Computed values

At the GGA-PBE level, orthorhombic In₂AlBSb₂As₂ (space group Cmm2) shows a mass density of 5.183 g cm⁻³, a mean nearest-neighbour (NN) spacing of 2.405 Å, a mean Al–neighbor distance (4 nearest neighbors) of 2.616 Å and a mean B–neighbor distance (4 nearest neighbors) of 2.279 Å.

At the GGA-PBEsol level, the (010) surface of Ga5As4Sb (space group Imm2) (10.2 Å film) shows a conduction band minimum below the vacuum level of 4.31 eV.

According to GGA-PBEsol, the rhombohedral BiSb(112̄0) surface (space group R3m) (8.9 Å thick layer) has a surface energy per unit area of 0.37 J m⁻².

At the GGA-PBEsol level, the rhombohedral IrAl₃(112̄0) surface (space group R3̄m) (8.6 Å thick layer) shows a workfunction of 4.32 eV.